DFT (PBEsol) run on ScTa₄Fe₅ (No. 123), (110) face, 4.3 Å thick finished: density of states within about 0.2 eV of the Fermi energy = 1.104 states/eV per atom, degree of spin polarisation around E_F = -12.42 %, largest local magnetic moment (spin contribution) = 0.489 μB
hybrid DFT (HSE06) run on Sr2ScTaO6 (C2/m), Ba substituting for Sr, 1 in 6 finished: computed max. energy gap near E_F = 4.989 eV, computed HOMO-LUMO energy gap ΔE_HL = 4.989 eV
DFT (r2SCAN) run on Ti5Co6Ni (C2/m), neutral Ti-on-Co antisite (next to 5 Co, 1 Ni and 7 Ti), 24-atom cell, from the pure elements (remark: doubtful) finished: E_f = 0.5 eV
DFT (PBEsol) run on V₃BC (No. 63) finished: bulk elastic modulus = 273 GPa
DFT (r2SCAN) run on SnSi2Ge3C2 (Pmm2) finished: volume per atom = 16 Å³/atom
DFT (PBEsol) run on WCr₂BiO₈ (No. 65), neutral vacant oxygen site (Va_O) (next to 2 Cr), 24-atom host supercell, chemical potentials taken from the elemental phases finished: E_f = 2.5 eV
HLE16 run on Ga₂SnTe (No. 122), (110) face, 8.7 Å thick finished: ionization potential (IP) = 5.5 eV
hybrid DFT (HSE06) run on MnIr₅, (010) slab, roughly 11 angstroms thick (remark: doubtful) finished: work function Φ = 5.3 eV
MS-B86bl run on In₂Sn (No. 12) finished: computed band-gap energy = 0.0 eV
hybrid DFT (HSE06) run on Co₂PtNi₂Al₅ (No. 123), (101) face, 5.5 Å thick (remark: doubtful) finished: work function Φ = 4.2 eV
DFT (PBEsol) run on Mg5IrPd4 (P4/mmm) finished: density of states within about 0.4 eV of the Fermi energy = 0.324 states/eV per atom
MS0 run on shortite Na₂Ca₂C₃O₉, boron on the carbon site (B_C) (site 1 of 2), 1/6 substitution (remark: doubtful: it includes the strain energy of another functional's geometry) finished: ΔE_sub = -0.8 eV
hybrid DFT (HSE06) run on YPt₅Al₂ (No. 139) finished: computed band-gap energy = 0.0 eV
PBEsol+DMFT run on MnFe₄B₂P (No. 69) finished: largest long-lived d-shell local moment in the paramagnetic state = 1.506 μB, largest instantaneous d-shell moment m_inst = 2.347 μB
DFT (PBEsol) run on La₄Ni₅PtMn₂Si₈ (No. 121) finished: density of states within about 0.4 eV of the Fermi energy = 0.567 states/eV per atom, degree of spin polarisation around E_F = -2.50 %, largest local magnetic moment (spin contribution) = 2.395 μB, ΔH_mix relative to La₂Ni₃MnSi₄ (P4̄m2) and La₂Pt₃MnSi₄ (P4̄m2) = -13.32 meV atom⁻¹
DFT (PBEsol) run on FePdNi₄ (No. 12), (100) face, 7.5 Å thick finished: net magnetic moment μ = 1.0 μB/atom
hybrid DFT (HSE06) run on Mg2HfO4 (C2/m), (100) surface, 15.8 Å film finished: E_surf = 0.7 J m-2
hybrid DFT (HSE06) run on MgZnTe2 (Pna21), (010) surface, 4.4 Å film finished: E_surf = 0.2 J m-2
DFT (r2SCAN) run on FeNi₄Al₃ (No. 65) (remark: not the ground state; doubtful: the cell and its end members may not have kept one structure) finished: ΔH_mix relative to Fe₅Al₃ (Cmmm) and Ni₅Al₃ (Cmmm) = -29.02 meV atom⁻¹
hybrid DFT (HSE06) run on RaNa₂SiS₄ (No. 121) finished: median of the optical transition energies = 7.764 eV
hybrid DFT (HSE06) run on Pb₃SeTe₂ (No. 15), (010) face, 20.2 Å thick finished: electron affinity = 3.9 eV
r2SCAN+SOC run on V3PdCu (I4mm) finished: formation energy per atom = -0.1 eV atom⁻¹
optB86b-vdW run on CaAg2Zn2 (I4/mmm) finished: density of states within about 0.4 eV of the Fermi energy = 0.437 states/eV per atom
DFT (r2SCAN) run on SnGe5Si8 (R3m) finished: a-axis length = 3.953 Å, unit cell dimension c = 68.07 Å